GaCo5Fe2 (No. 139); PBE; energy of formation: -0.1 eV/atom
VO(AsO4) (vanadyl arsenate) (No. 85); r2SCAN+U+rVV10; energy of formation: -1.8 eV/atom
Sn2PtSc2 (No. 71); r²SCAN; energy of formation: -0.7 eV/atom
SnAg2RaSe4 (No. 23); r2SCAN+rVV10; energy of formation: -0.8 eV/atom
AcOCl (actinium oxychloride) (No. 129); rev-vdW-DF2; energy of formation: -3.4 eV/atom
V2FeS4 (No. 12); r²SCAN; energy of formation: -1.0 eV/atom
Mn8Ni6Ge3 (Pm-3m); r²SCAN; energy of formation: 0.1 eV/atom
FeAsTe (P21/c); r²SCAN; energy of formation: 0.0 eV/atom
Nb2SnTe4 (No. 14); r2SCAN+rVV10; energy of formation: -0.5 eV/atom
Fe2SeS3 (Pc); r²SCAN; energy of formation: -0.4 eV/atom
Mo2SrO4 (No. 63); r2SCAN+U; energy of formation: -2.3 eV/atom
CoLiSeCl (No. 24); r²SCAN; energy of formation: -1.0 eV/atom
FeOCl-type titanium(III) oxide chloride (No. 59); PBE; energy of formation: -2.3 eV/atom; vs measured: formation enthalpy = -180 kcal/mol (298 K)
RuAuBaO5 (No. 63); r²SCAN; energy of formation: -1.5 eV/atom
TlCdRa (No. 194); r²SCAN; energy of formation: -0.4 eV/atom
VNiH3 (Cmcm); r²SCAN; energy of formation: -0.1 eV/atom